Calculated properties

With transition-state theory on r2SCAN+rVV10, we obtain for the reaction [C2H3O2]* + Ru(acac)3 → acac* + [C2H3O2]Ru(acac)2 (Ru(acac)3 = tris(acetylacetonato)ruthenium) at a full inhibitor layer of acetic acid (bound by AcOH + OH* → C2H3O2* + H2O; 3.4 per nm²), less one molecule per cell, on amorphous SiO2 with 4.1 OH per nm² (1.45 nm² cell, gas at 10 Pa) (remark: not checked against measurements; crowded by its periodic images; one patch of a glass that a learned potential made; the slab has a lower form; with estimated vibrations) a log10(ν / s⁻¹) of the reaction out of the adsorbed state at 250 °C of 10.5 and a log10 of the rate constant from the adsorbed state in s⁻¹ at 250 °C of -11.6.
Calculations on the gas-phase dissociative electron attachment e⁻ + TiH2 → TiH⁻ + H with r2SCAN-D4//ωB97X-D3(BJ) (remark: not checked against measurements) yield a 0 K thermochemical limit for the reaction of 2.05 eV.
Calculations on gaseous InH3(NHMe2) (name: (dimethylamine)trihydridoindium) with r2SCAN-D4//ωB97X-D3(BJ) (remark: not checked against measurements) yield a vertical ionisation energy (VIE) of 9.20 eV and an adiabatic ionization potential (cation consists of loosely bound fragments) of 7.36 eV.
With r2SCAN-D4//ωB97X-D3(BJ), we obtain for gaseous Mo(PhEt)⁻ (doublet, anion of: (ethylbenzene)molybdenum) a ΔE_elec (quartet − doublet) of 0.20 eV.
Calculations on CH3NH* dissociation to CH3N* + H* on the CoSi(100) surface exposing both Co and Si with harmonic transition-state theory on optB88-vdW//rev-vdW-DF2 (remark: the same calculation in rev-vdW-DF2 missed its lab check on barriers) yield a lg(k_fwd/s⁻¹) at 200 °C of -0.4, a lg(k_fwd/s⁻¹) at 300 °C of 2.0, a lg(k_fwd/s⁻¹) at 400 °C of 3.7 and a log10 of the reverse reaction rate per site in s⁻¹ at unit coverages and 300 °C of 4.8.
With LC-ωPBE-D3(BJ)/SMD//B3LYP-D4, we obtain for the aqueous oxidation of the Si-H bond of Si(OSiH3)(SiH3)(OH)-H (a cluster model of silicon with oxygen) by H2O2 (3 additional explicit water molecules, 1 M etchant, stepwise oxidation, alternative to the lowest pathway found) (remark: this method missed its lab check) an effective activation Gibbs energy at 25 °C (maximum rise above the lowest preceding minimum, reactants included) of 148.1 kJ mol⁻¹.
Calculations on ZrO2, tetragonal, S.G. P42/nmc, 6.25% of cation sites occupied by Ti (in-plane lattice fixed to the polar phase's (001) plane at -2% biaxial strain, most stable orientation of this phase, one Zr30Ti2O64 special quasirandom structure) with r2SCAN+rVV10 yield an average dynamical charge of Ti, Born (transverse) of 5.15 e, an average dynamical charge of Zr, Born (transverse) of 5.44 e and an average dynamical charge of O, Born (transverse) of -2.71 e.
Calculations on splitting of Al(CH3)I* into co-products AlI* and CH3* on the (110) face of molybdenum with RPBE//rev-vdW-DF2 (remark: this method puts whole depositions too far uphill; an adsorbate has partly split; a pose with a barely broken bond is lower) yield a ΔrE for separately adsorbed species of 0.45 eV.
Calculations on a freestanding (201)-oriented antipolar Pbca ZrO2 thin film with a thickness of 8 cation layers (orientation given for a 10.1 × 5.3 × 5.1 Å bulk cell, each surface carrying 3 adsorbed H2O per 75 Å²) with one-shot HSE06 on r2SCAN+rVV10 orbitals and geometries (remark: this method missed its lab check; sensitive to the arrangement of H; the k-mesh can miss a band edge) yield an average bulk-referenced IP of the two surfaces of 7.55 eV.
With HSE06, we obtain for bismuth atom replacing tungsten in a free-standing 2H-WS2 monolayer (remark: such sites, shapes and spins missed their lab check) a N_↑ − N_↓ (q = -1) of 0.0 μB, a nearest-neighbour Bi–S distance in charge state -1 of 2.64 Å, a Bader charge of the Bi atom in charge state -1 of 1.34 e, a N_↑ − N_↓ (q = -2) of 1 μB, a nearest-neighbour Bi–S distance in charge state -2 of 2.66 Å and a Bader charge of the Bi atom in charge state -2 of 1.34 e.
With DD-RSH-CAM, we obtain for H on O's site in tetragonal PbTiO3 (P4mm) (on the 1b site with 1 Ti neighbours at a mean 1.76 Å) (remark: this method missed its lab check) an E(0/+1) - E_VBM of 2.33 eV and an E_CBM - E(0/+1) of 1.55 eV.
Calculations on an In atom (neighbours O at 2.01, 2.03, 2.05 and 2.14 Å; nearest metal Zn at 2.86 Å; 2.47 Å from the defect) at an O vacancy (charge +2; the missing O was bonded to 1 In, 1 Ga and 2 Zn; nearest metals Zn at 2.1 Å, Zn at 2.3 Å, In at 2.5 Å, Zn at 3.0 Å and Ga at 3.1 Å) in InGaZnO4 (amorphous, quench rate = 3 K/ps) with LAK ΔSCF on r2SCAN geometries (remark: not checked against measurements; a learned potential made the glass; includes a lasting rearrangement of the glass; without the cell's charged background, about 0.2 eV higher per unit of positive charge) yield an In 3d XPS binding energy shift vs. the mean over In atoms in the defect-free film of 0.33 eV.
With ωB97M-V/SMD//B3LYP-D4, we obtain for the aqueous cleavage of the Si-O bond of Si(OSiH3)2(OH)-OSiH3 (a cluster model of SiO2) by water (helped by F⁻) (3 further explicit waters, etchant at 1 mol/L, associative path) (remark: this method missed its lab check) an effective activation Gibbs energy at 25 °C (maximum rise above the lowest preceding minimum, reactants included) of 70.1 kJ mol⁻¹, a log₁₀(k_TST/s⁻¹) per bond (25 °C, [etchant] = 1 M) of 0.5 and a log_10 of the per-bond second-order Eyring rate constant (M⁻¹ s⁻¹) at 25 °C in the dilute limit of 0.5.
Calculations on an O atom (bonded to 1 Ga and 3 Zn; 3.16 Å from the defect) at an O vacancy (charge +2; the missing O was bonded to 1 Ga and 3 Zn; nearest metals Zn at 1.9 Å, Zn at 2.4 Å, Ga at 2.8 Å, Zn at 3.0 Å and Zn at 3.1 Å) in amorphous In-Ga-Zn oxide (In:Ga:Zn = 1:3:6) with HSE06 on r2SCAN geometries (remark: such values missed their lab check; a learned potential made the glass) yield a NQCC C_Q for ¹⁷O of 1.63 MHz.
With r2SCAN-D4/SMD//B3LYP-D4, we obtain for NH2O⁻ attack on cluster-modeled low-k organosilicate (Si(OH)3-CH3) in water with Si-C bond rupture (3 additional explicit water molecules, 1 M etchant, associative mechanism) (remark: this method missed its lab check) a Gibbs free energy of association of the separated reactants into the reactant complex at 25 °C of -17.0 kJ mol⁻¹, a first transition-state free energy referenced to the reactants at infinite separation (silicon–oxygen bond formation, 25 °C) of 26.0 kJ mol⁻¹, a Gibbs free energy change for forming the intermediate adduct from the separated reactants at 25 °C of 21.1 kJ mol⁻¹, a ΔG of TS2 vs. separated reactants (Si–C cleavage + H transfer, 25 °C) of 121.5 kJ mol⁻¹ and a Gibbs free energy of the product complex relative to the separated reactants at 25 °C of -96.3 kJ mol⁻¹.
With ωB97M-V//PBE0-D3(BJ) in PySCF, we obtain for the gas-phase reaction Y(OEt)3 → Y(OEt)2 + OEt (remark: not checked against measurements) a BDE at 298 K of 455.2 kJ mol⁻¹.
Calculations on V_Se–O_Se vacancy–substitution complex, coplanar, in isolated monolayer 2H-MoSe2 with dielectric-dependent range-separated hybrid r2SCAN (remark: a charge is only barely stable; such values missed their lab check) yield an E(0/+1) - E_VBM of 0.09 eV, an E_CBM - E(0/+1) of 2.35 eV and a (+1/0) transition level referenced to vacuum of -5.90 eV.
With r²SCAN, we obtain for Ru at the Σ3 symmetric tilt boundary with (111) boundary plane and [1-10] tilt axis in fcc Rh (area per solute atom of 0.75 nm²) (remark: not checked against measurements; the host has moments that may be an artifact) a solute energy at the most stable free-surface site on either side of the fracture, relative to substitutional solution in bulk Rh (negative = segregates) of -0.09 eV.
Calculations on the bismuth-nitrogen pair (Bi_Si–N_i) in diamond cubic Si (charge +1, Cs symmetry, local vibrational mode: the highest of 3) with RPBE at r2SCAN's lattice yield an ω_harm (64-site cell, 1 k-point) of 940 cm-1.
Calculations on a near-interface O vacancy with added NH, for a-HfO2 on a-In2O3 (in the amorphous In2O3, 0.6 Å away from interface 1) with r²SCAN (remark: one site in one model; the glass itself may hold the carrier; includes a wider rearrangement of the stack; the same calculation in HSE06 missed its lab check) yield a defect level (+2/0) above EV of a-In2O3 of 0.83 eV.
With r2SCAN ΔSCF on r2SCAN+rVV10 geometries, we obtain for a C atom (in C6H5CoO; bonded to H, 2 C and Co; one of 5 alike) of reacted CoCp(CO)2 (split into C6H5CoO (on Ir) and CO (on Ir)) on (2×2)-O_fcc/Ir(111) at θ_O = 0.25 (adsorption density 0.98 nm⁻²) (remark: its lab check passed, but had no case like this; other products may be lower) a C 1s binding energy (referenced to the Fermi level, calibrated to one measured line) of 284.24 eV.
With PBEsol on HSE06 geometries, we obtain for the oxygen-vacancy pair (O_N–V_Al) in wurtzite AlN (charge q = 0, electron spin 1, symmetry ≈ Cs) a net spin magnetization summed over all Al sites of 0.04 electrons, a net spin magnetization summed over all N sites of 1.96 electrons and a net spin magnetization summed over all O sites of 0.00 electrons.
With HSE06 ΔSCF on r2SCAN geometries, we obtain for the aluminum-vacancy pair (Al_Si–V_N) in beta-N4Si3 (charge 0, on the N site with 3 Si at 1.73 Å, atom: Si with 3 N at 1.73 to 1.75 Å, 1.7 Å from the defect) (remark: such values missed their lab check; the frozen core may make Si's shifts 10 to 20% too large) a Si 2p binding energy shift with respect to the pristine bulk of 0.02 eV.
Calculations on vacancy-assisted silicon migration in titanium aluminum carbide (Ti2AlC) (P63/mmc) (on the Al sublattice, in a pair with one Al vacancy) with HSE06 on r2SCAN geometries (remark: not checked against measurements; a hybrid on so coarse a k-mesh is unreliable in a metal; activation energies built on it missed their lab check) yield an Em in the (001) plane of 0.99 eV.